Calculated properties

| compound | space group | method | imaginary part of the film's refractive index at 365 nm | refractive index n of the film at 365 nm |
|---|---|---|---|---|
| monoclinic ordered Hg₀.₅Cd₀.₅AsP | Pc, monoclinic | r2SCAN+rVV10 with the gap of HSE06, with independent particles | 1.72 | 3.46 |
| HfGeTe | P4/nmm | r2SCAN, with independent particles | 1.77 | 3.23 |
| ScHf2Ir2PtSnBiTe | Imm2 | r2SCAN with the gap of HSE06, with independent particles | 2.48 | 4.01 |
| cubic Pd₃CaBa₃Si₂₀ | Pm3̄n, cubic | r2SCAN, with independent particles | 2.71 | 3.35 |
| WNiB | Pnma | r2SCAN, with independent particles | 2.92 | 3.08 |
| tetragonal OsW₂N | P4/nmm, tetragonal | r2SCAN, with independent particles | 3.14 | 3.56 |
| Mn4Si7 | P-4c2 | r2SCAN+rVV10 with the gap of HSE06, with independent particles | 1.39 | 3.77 |
| trigonal Re₃H | P3̄1m, trigonal | r2SCAN, with independent particles | 3.46 | 4.28 |